Calculated properties

Calculations on MnNiCuGa (F-43m) with DFT-r2SCAN yield a wavelength of the dip in R(λ) of 400 nm and a reflectance at the dip minimum of 37 %. Calculations on Ca₆Mg₂O (Fm-3m, no. 225) with DFT-r2SCAN yield a wavelength of the dip in R(λ) of 630 nm and a reflectance at the dip minimum of 60 %. With DFT-r2SCAN, we obtain for Y₄ScMg (P4/mmm, no. 123) a wavelength of the dip in R(λ) of 540 nm and a reflectance at the dip minimum of 49 %. With DFT-r2SCAN, we obtain for MnFeCoAl (F-43m, no. 216) a wavelength of the dip in R(λ) of 440 nm and a reflectance at the dip minimum of 40 %. With DFT-r2SCAN, we obtain for LuAgSn (P-62m) a wavelength of the dip in R(λ) of 660 nm and a reflectance at the dip minimum of 48 %. Calculations on Ru₂MoGe (P4/mmm, no. 123) with DFT-r2SCAN yield a wavelength of the dip in R(λ) of 430 nm and a reflectance at the dip minimum of 55 %. With DFT-r2SCAN, we obtain for Y3Zn2Ga (P4/mmm) a wavelength of the dip in R(λ) of 480 nm and a reflectance at the dip minimum of 52 %. Calculations on Sr2Zn7Si (P-4m2) with DFT-r2SCAN yield a wavelength of the dip in R(λ) of 440 nm and a reflectance at the dip minimum of 49 %.